formula  symmetry  system  theory  remark  result
Nb2CSe2  R-3m, #166  R-3m symmetry prior to optimization  rVV10  without LO-TO splitting  maximum zone-center phonon frequency (no LO-TO splitting) 537 1/cm
Pb3SnTeSSe2  C2/m, #12  -  MACE-MPA-0 (machine-learned potential)  -  formation enthalpy -0.47 eV per atom
In3Al2P5  R3m, #160  (11-20) in-plane biaxial strain of -2%  r2SCAN  -  hole effective mass (harmonic mean over directions) 0.293 m0; strain energy per atom 9.277 meV atom⁻¹; mean in-plane stress (negative in compression) -3.168 GPa
tetragonal CHN  I4mm, #107  -  r2SCAN+D3(BJ)  -  calculated Eg^dir 7.312 eV